Calculated properties

At the PET-OMat-S (machine-learned potential) level, rock salt ZrN in Fm-3m, no. 225 (+2.4% uniaxial strain parallel to [001]) shows a ΔE vs. the undeformed cell of 8.474 meV/atom and an axial stress under uniaxial loading (tensile positive) of 8.998 GPa.
According to PET-OMAD-S (machine-learned potential), monoclinic TaW2Mo in Pm, no. 6 has a bulk elastic modulus of 257 GPa.
According to rVV10, monoclinic Bi2Sb2S2TeSe3 in Cm, no. 8 has a formation energy per atom of -0.33 eV atom⁻¹.
At the PET-OMAD-S (machine-learned potential) level, tetragonal BaAg2Ge2 in I4/mmm, no. 139 shows a formation energy per atom of -0.36 eV atom⁻¹.
At the PBEsol level, cubic ScZrGa4 in F-43m, no. 216 shows a softest optical mode frequency at q = 0 (negative if unstable) of 69.64 cm⁻¹, a λ_ep of 0.137 and an electron MFP at 300 K of 10.38 nm.
At the PBEsol level, tetragonal ordered SrSe0.5Te0.5 in P4/mmm, no. 123 shows a softest optical mode frequency at q = 0 (negative if unstable) of 53.73 cm⁻¹, a Tr(κ_L)/3 at 300 K of 5.582 W/(m·K), a κ_ph(300 K) perpendicular to the c axis of 5.888 W/(m·K), a lattice thermal conductivity in the c direction at 300 K of 4.970 W/(m·K) and a mean κ_lat of the monoisotopic crystal at T = 300 K of 5.697 W/(m·K).
According to r2SCAN+D3(BJ)-ATM, SnSiO4 in Pmmm has a formation energy per atom of -2.16 eV atom⁻¹.
According to PET-MAD-S 1.6 (machine-learned potential), trigonal TiSi3C4 in P3m1, no. 156 has a softest optical mode frequency at q = 0 (negative if unstable) of 137.6 cm⁻¹.